DFT results

Within PBEsol, the (100) surface of Cd2Hg3Se2Te3 [Imm2] (9.0 Å film) is found to have an electron affinity of 4.37 eV.

A two-dimensional structure of GeSb2Te4 [R3m] (layer number N = 1) was studied in HSEsol, where its calculated VBM–CBM gap equals 0.44 eV.

Within r2SCAN, a (11-20) slab of Zn2Cu5 [R-3m] (slab thickness = 6.6 Å) (remark: doubtful: it includes the strain energy of another functional's geometry) is found to have an E_surf of 1.61 J/m².

Within SevenNet-0 (machine-learned potential), a neutral Si-on-Ge antisite in Sn2GeSi [P-4m2] (under +0.5% of biaxial strain in the (001) plane, 32-atom cell, from the pure elements) is found to have a formation energy of 0.26 eV.

Within PBEsol, a thin (110)-oriented layer of ScAg (slab thickness of about 7 Å) is found to have a work function φ of 3.59 eV.

Within LDA, a (11-20) slab of IrRu [R-3m] (slab thickness = 6.7 Å) is found to have a work function φ of 4.57 eV.

Within PBEsol, a (111) slab of Pd [Fm-3m] (slab thickness = 9.0 Å) is found to have a calculated VBM–CBM gap of 0.00 eV. In experiments on bulk Pd (Fm-3m), the band gap is 0 eV (a metal, no gap).

A neutral N vacancy in Hf3N4 [I-43d] (28-atom cell) was studied in r2SCAN (remark: doubtful: the moment doesn't fit the electron count, so bands are partly filled on this k-mesh), where its total spin magnetic moment of the cell equals 0.850 Bohr magnetons and its max. atomic spin moment m_s equals 0.112 Bohr magnetons.

A substitutional P impurity at the O site (site 3 of 4) in ZnSiO3 [Imm2] (1 out of 30) was studied in LDA (remark: doubtful), where its calculated largest energy gap near the Fermi level equals 0.716 eV.

A neutral Se monovacancy (site 2 of 5) in Hf3SSe5 [Cm] (27-atom supercell, referenced to the pure elements) was studied in RPBE (remark: doubtful: it includes the strain energy of another functional's geometry), where its formation energy equals 2.90 eV.

Within rev-vdW-DF2, MoZrSeTe3 [Pm] is found to have a ΔE_f of -0.57 eV/atom.

Within PBE, Ti3Pt2NiGe3 [I-4m2] is found to have a minimum optical phonon frequency ω_min at the Γ point (imaginary modes negative) of 86.62 cm-1.

Within PET-OMat-S (machine-learned potential), a (100) slab of CoFeB2 [Pmn21] (slab thickness = 6.0 Å) is found to have an E_surf of 2.98 J/m².

Within PBEsol, Al2InSb2As [P3m1] is found to have a unit cell dimension a of 4.346 angstrom and a lattice constant c of 10.60 angstrom.

Within r2SCAN, Nb3Sb [Pm-3n] is found to have a unit cell dimension a of 5.278 angstrom. Experimentally, it has a = 5.262 Å (A15).

Within PBEsol, the (0001) surface of Ba3GaN3 [P63/m] (11.4 Å film) is found to have a mean nearest-neighbor separation of 2.228 angstrom, a slab thickness between the outermost nuclei of 8.540 angstrom and a minimum distance between any two atoms of 1.915 angstrom.

Within PBE, the (010) surface of InGaAl2N4 [Cm] (8.1 Å film) is found to have a calculated direct band gap of 1.458 eV.

A (11-20) slab of SnGe [P3m1] (8.6 Å layer with hydrogen surface passivation) was studied in LDA, where its calculated direct band gap equals 0.489 eV.

Within MACE-MPA-0 (machine-learned potential), Sn3MgSe4 [Pm-3m] is found to have a cell volume per atom of 26.2 Å3/atom.

A substitutional P impurity at the Se site (next to 2 Mo and 1 W) in a sheet of MoWSe4 (1 out of 24) was studied in PBEsol (remark: doubtful), where its substitution energy equals 1.46 eV.

Neutral antisite Ag on the Na sublattice in Ag6LiNa [C2/m] (32-atom simulation cell) was studied in PBE, where its mean outward displacement of first-shell atoms from the defect site equals -0.039 angstrom and its largest displacement of a host atom equals 0.050 angstrom.

A (110) film of InSb (about 9 Å thick, with As for the outermost Sb) was studied in PBE, where its electron affinity equals 4.16 eV.

A (110) slab of NiPtCoMn [Pmm2] (slab thickness = 8.5 Å) was studied in PBEsol, where its net spin moment equals 1.58 μB per atom.

Within PBE, the (010) surface of Hg2ZnSSe2 [Cm] (8.5 Å film) is found to have an electron affinity of 4.66 eV.

BaGa2As2 [P21/c] was studied in PBE0@PBE, where its calculated direct band gap equals 2.487 eV.

Within PET-OMat-S (machine-learned potential), Mg2InSn [Cmmm] is found to have a bulk modulus of 43 GPa.

Nb2CoO6 [C2/m] was studied in PW91+U, where its net spin moment equals 0.33 μB per atom.

A (110) slab of Ba2S3 [I41md] (slab thickness = 8.3 Å) was studied in rSCAN, where its ionization potential equals 4.65 eV.

Within PBEsol, Zr2HfN4 [Imma] is found to have a ΔE_mix vs. Fd-3m Hf3N4 and Fd-3m Zr3N4 of -6.381 meV atom⁻¹.

A neutral W vacancy in WSe2 [P63/mmc] (under -1.2% of biaxial strain in the (0001) plane, 24-atom cell) was studied in PBE+D3(BJ) (remark: doubtful: the moment doesn't fit the electron count, so bands are partly filled on this k-mesh), where its calculated HOMO-LUMO energy gap ΔE_HL equals 0.000 eV.

The (11-20) surface of Sn3Ge2Si [P3m1] (4.3 Å film, hydrogen-capped) was studied in PBEsol, where its film thickness t between the outermost non-hydrogen atom centers equals 2.398 angstrom and its d_min (non-H atoms only) equals 2.391 angstrom.

RuTiZrSr3O9 [P3m1] was studied in r2SCAN, where its Poisson's ratio from the Hill-averaged bulk and shear moduli equals 0.276, its polycrystalline P-wave velocity equals 7.398 km s⁻¹, its transverse wave speed c_T in a polycrystalline solid equals 4.114 km s⁻¹ and its Debye temperature from elastic constants equals 584.6 K.